Simulation summary

r²SCAN+rVV10 predicts that neutral oxygen in an interstitial position in AlFeH6Na in #149 (72-atom cell, μi = μi(pure element)) has a defect formation energy of -1.7 eV.
WC gives a neutral vacancy on the oxygen sublattice (site 5 of 6) in BiNO5Sr in #1 (32-atom cell, μi = μi(pure element)) (remark: doubtful: it includes the strain energy of another functional's geometry) a defect formation energy of 3.7 eV.
HSE06 predicts that a neutral vacancy on the oxygen sublattice in Li3Nb4O12Sr in #204 (40-atom cell, μi = μi(pure element)) (remark: doubtful: it includes the strain energy of another functional's geometry) has a defect formation energy of 6.4 eV.
HSE06 gives a neutral Mo vacancy (site 3 of 4) in W11Mo5 in Pm (32-atom cell, W-rich) (remark: doubtful: it includes the strain energy of another functional's geometry) a defect formation energy of 4.1 eV.
r²SCAN+D3(BJ) predicts that a neutral vacancy on the beryllium sublattice in Al2BeTe4 in #82 (35-atom cell, μi = μi(pure element)) has a defect formation energy of 2.1 eV.
PBEsol predicts that a neutral vacancy on the cobalt sublattice in CoTi4Zn3 in #123 (32-atom cell, μi = μi(pure element)) has a defect formation energy of 1.7 eV.
r²SCAN+SOC predicts that the neutral calcium self-interstitial in As3Ca2Rh4Ti in #115 (30-atom cell, μi = μi(pure element)) (remark: doubtful: it includes the strain energy of another functional's geometry) has a defect formation energy of 3.1 eV.
r2SCAN predicts that a neutral W vacancy (next to 6 Al, 4 Pt and 2 W) in WPtAl in I-4m2 (24-atom cell, from the pure elements) has a defect formation energy of 1.2 eV.